When MgZn2-type BaNa2 is calculated with r2SCAN, the nearest neighbours (Na–Na) is 3.66 Å and the nearest neighbours (Na–Ba) is 4.27 Å.
When monoclinic Mo2As3P [No. 8] is calculated with r2SCAN, the nearest neighbours (As–P) is 2.36 Å, the nearest neighbours (Mo–P) is 2.49 Å and the nearest neighbours (Mo–As) is 2.57 Å.
We ran r2SCAN+rVV10 on monoclinic CuRaS3 [No. 4] and found that its nearest neighbours (S–S) is 2.07 Å, its nearest neighbours (Cu–S) is 2.25 Å and its nearest neighbours (Ra–S) is 3.21 Å.
When trigonal NbZnF6 [No. 149] is calculated with r2SCAN, the nearest neighbours (Nb–F) is 1.99 Å and the nearest neighbours (Zn–F) is 2.03 Å.
When rhombohedral GaZnPtBa [No. 160] is calculated with r2SCAN, the nearest neighbours (Pt–Ga) is 2.55 Å, the nearest neighbours (Pt–Zn) is 2.66 Å and the nearest neighbours (Ba–Pt) is 3.28 Å.
We ran r2SCAN on YbFe4Sb12 [Im-3] and found that its nearest neighbours (Fe–Sb) is 2.56 Å and its nearest neighbours (Yb–Sb) is 3.41 Å.
When tetragonal CoZn2O4 [No. 91] is calculated with r2SCAN+U, the nearest neighbours (Co–O) is 1.87 Å and the nearest neighbours (Zn–O) is 1.96 Å.
When orthorhombic Au2Mg10Ba [No. 69] is calculated with r2SCAN, the nearest neighbours (Mg–Au) is 2.84 Å, the nearest neighbours (Mg–Mg) is 2.89 Å and the nearest neighbours (Ba–Mg) is 3.59 Å.
When tetragonal BiMgCa2N [No. 123] is calculated with r2SCAN, the nearest neighbours (Mg–N) is 2.18 Å, the nearest neighbours (Ca–N) is 2.47 Å and the nearest neighbours (Ca–Bi) is 3.29 Å.
When monoclinic Ga2Zn2Au2Mg [No. 12] is calculated with r2SCAN, the nearest neighbours (Au–Ga) is 2.55 Å, the nearest neighbours (Au–Zn) is 2.61 Å and the nearest neighbours (Mg–Zn) is 2.89 Å.
When LaMgPd2Zn2 [P-3m1] is calculated with r2SCAN, the nearest neighbours (Pd–Zn) is 2.56 Å, the nearest neighbours (Mg–Zn) is 2.86 Å and the nearest neighbours (La–Pd) is 3.29 Å.
We ran r2SCAN on orthorhombic AuAgO2 [No. 47] and found that its nearest neighbours (Au–O) is 2.02 Å and its nearest neighbours (Ag–O) is 2.32 Å.
When tetragonal Ga2Zn2La [No. 139] is calculated with r2SCAN, the nearest neighbours (Zn–Zn) is 2.46 Å, the nearest neighbours (Zn–Ga) is 2.57 Å and the nearest neighbours (La–Zn) is 3.28 Å.
We ran r2SCAN on tetragonal Al2AgCu [No. 123] and found that its nearest neighbours (Cu–Al) is 2.58 Å and its nearest neighbours (Ag–Ag) is 2.81 Å.
When tetragonal AgNiMg5 [No. 123] is calculated with r2SCAN, the nearest neighbours (Mg–Ni) is 2.63 Å, the nearest neighbours (Mg–Mg) is 2.89 Å and the nearest neighbours (Mg–Ag) is 3.01 Å.
We ran r2SCAN+rVV10 on monoclinic ZrAg2Tl2Se4 [No. 12] and found that its nearest neighbours (Ag–Se) is 2.59 Å, its nearest neighbours (Zr–Se) is 2.75 Å and its nearest neighbours (Tl–Se) is 3.24 Å.